Simulation summary

compound & symmetry & theory & result \\
\hline
TiVSi4 & Amm2 & r2SCAN & DOS within ~0.2 eV of EF 0.443 states/eV per atom \\
Mg2AsI & R3m & PBEsol & bulk elastic modulus 24 GPa \\